Computed values

## CsK2TlCl4 (P2/m), +1.6% biaxial strain in the (001) plane
r²SCAN results
lowest zone-center optical phonon frequency (negative if imaginary): 30.37 cm^-1
one-third of the trace of the high-frequency dielectric tensor: 2.617
directionally averaged long-wavelength refractive index: 1.618

## orthorhombic ZnPb2S3 (Immm, No. 71)
MACE-MPA-0 (machine-learned potential) results
heat of formation: -0.45 eV atom⁻¹

## hexagonal Pd2Ge (P-62m)
r²SCAN results
lattice parameter a: 6.682 Å
lattice constant c: 3.500 Å
ρ: 10.51 g/cc
average nearest-neighbour interatomic distance: 2.530 Å
shortest Ge–neighbor distance in the first coordination shell: 2.479 Å
maximum distance from Ge to its first-shell neighbors: 2.701 Å
experiment: a = 6.712, c = 3.408 Å (Fe2P type), density = 10.69 g/cm³ (Fe2P type, X-ray density)

## ZrV3Ru4 (P4/mmm)
OFR2 results
electronic DOS in a window of about ±0.2 eV centered on the Fermi energy: 0.892 states/eV per atom
spin polarisation of the electronic states near the Fermi level: 41.20 %
maximum site-projected spin moment: 1.438 μ_B

## Hf2PdN (R-3m)
LDA results
heat of formation: -1.34 eV atom⁻¹

## tetragonal CdZn2S3 (I-4m2, No. 119)
r²SCAN results
cell volume per atom: 21.4 Å³/atom

## monoclinic ordered AgBS1.5Se0.5 (C2, No. 5)
GGA-PBEsol results
remark: doubtful
directionally averaged hole effective mass (harmonic mean): 0.834 mₑ

## tetragonal LiCu2VS4 (P-42m, No. 111)
GGA-PBEsol results
C33: 39.20 GPa
C44: 5.12 GPa
polycrystalline Poisson's ratio ν (Hill average): 0.286